Q: What does DFT (PBEsol) give for Pb2HfNbO6 (space group P4/mmm) (P4/mmm order with 33% unlike pairs)?
A: The DOS within ~0.4 eV of EF is 0.339 states/eV per atom and the relative energy E_rel (reference: Fm3̄m ordering) is -3.709 meV atom⁻¹.

Q: What does r2SCAN meta-GGA give for silver metagermanate (Ag₂GeO₃) (space group Cc, #9) (remark: doubtful)?
A: The hole conductivity effective mass (directional harmonic mean) is 3.071 m_e.

Q: What does PET-OMat-S (machine-learned potential) give for Au₃V (space group Pm3̄m, #221) (in the VRh₃ lattice)?
A: The modulus of rigidity (Hill average) is 55.57 GPa, the polycrystalline Young's modulus (Hill) is 160.5 GPa, the elastic stiffness c11 is 500.2 GPa, the elastic stiffness c12 is 465.9 GPa, the elastic stiffness c44 is 115.4 GPa and the Poisson's ratio (Voigt–Reuss–Hill average) is 0.444.

Q: What does r2SCAN meta-GGA give for B₂CaPt₆ (space group P6/mmm, #191)?
A: The volume is 16.3 Å³/atom.

Task: estimate the DFT (PBEsol) result for TiCu2Ga5 (space group I4/mmm) (+1% biaxial strain in the (001) plane).
Answer: DOS within ~0.2 eV of EF 0.308 states/eV per atom, energy relative to the unstrained structure 1.026 meV atom⁻¹ and mean in-plane stress σ∥ (positive = tensile) 1.129 GPa

Q: What does HSE06 hybrid DFT give for AlAu₂Y (space group Fm3̄m, #225) (remark: doubtful)?
A: The Fermi velocity averaged over the Fermi surface is 9.719 10⁵ m/s.

Q: What does PET-OMat-S (machine-learned potential) give for Ge₆Si₅Sn (space group C222, #21)?
A: The bulk elastic modulus is 66 GPa.

Task: estimate the DFT (PBEsol) result for Fe₂MnNi₈ (space group C2/m, #12) (under uniaxial strain of +3.6% in the [100] direction, other dimensions fixed) (remark: doubtful).
Answer: energy relative to the unstrained structure 14.13 meV atom⁻¹

Q: What does DFT (PBEsol) give for FeGa₅La (space group P4/mmm, #123) (in the UFeGa₅ lattice)?
A: The calculated bandgap is 0.00 eV.

Task: estimate the SevenNet-l3i5 (machine-learned potential) result for Ca₂Ge₃O₈ (space group C2/m, #12).
Answer: modulus of rigidity (Hill average) 55.81 GPa, polycrystalline Young's modulus (Hill) 146.5 GPa, Poisson's ratio (Voigt–Reuss–Hill average) 0.312, longitudinal sound speed in the polycrystalline material 6.746 km s⁻¹, transverse acoustic velocity vT in polycrystalline form 3.525 km s⁻¹ and elastic Debye temperature θD 511.2 K

Q: What does DFT (PBEsol) give for TiMnIrRu (space group P4/nmm)?
A: The DOS within ~0.4 eV of EF is 0.687 states/eV per atom, the spin polarization P close to the Fermi level is 67.91 %, the maximum local spin moment is 3.392 μ_B and the relative energy E_rel (reference: F4̄3m ordering) is 12.75 meV atom⁻¹.

Task: estimate the r2SCAN+SOC result for AsLa₄Te₃ (space group Cmmm, #65).
Answer: DOS within ~0.2 eV of EF 0.500 states/eV per atom

Task: estimate the DFT-LDA result for Sn6SSeTe4 (space group Cm).
Answer: calculated bandgap 0.00 eV

Q: What does SevenNet-l3i5+D3(BJ) (machine-learned potential) give for AsBa₂O₆Sb (space group Cm, #8)?
A: The ΔEf is -2.09 eV atom⁻¹.

Task: estimate the PET-MAD-S 1.6 (machine-learned potential) result for AlN₆Sc₄Y (space group P2/m, #10).
Answer: ΔEf -1.95 eV atom⁻¹

Q: What does r2SCAN+D3(BJ) give for Pt₃S₄Se₄Sn (space group P3m1, #156)?
A: The ΔEf is -0.48 eV atom⁻¹.